Task: estimate the DFT-r2SCAN result for orthorhombic Mg3GeO5 (Pmma).
Answer: calculated density 4.08 g cm⁻³, E_hull (compound itself excluded from the hull) 51 meV per atom and energy of cohesion 5.19 eV atom⁻¹

Task: estimate the DFT-r2SCAN result for tetragonal CuNb5B3 (I4/mcm).
Answer: calculated density 7.92 g cm⁻³, E_hull (compound itself excluded from the hull) 121 meV per atom, energy of cohesion 6.55 eV atom⁻¹ and electronic density of states at the Fermi level N(EF) 0.54 per eV per atom